formula & space group & case & method & result \\
\hline
Al2InGaTe3Se & Immm & - & WC & DOS within ~0.4 eV of E$_{F}$ 0.379 states/eV per atom \\
HfZrNiP(010) & P2$_{1}$/m, #11 & 7.2 Å film & DFT-PBE & surface energy per unit area 2.04 J m⁻² \\
Sn$_{5}$Ge & P1, #1 & Sb on the Sn site (site 8 of 10), 1 in 20 & DFT-PBEsol & DOS within ~0.4 eV of E$_{F}$ 0.159 states/eV per atom \\
SnPI & Cm, #8 & - & PET-MAD-S 1.6 (machine-learned potential) & formation enthalpy -0.05 eV/atom \\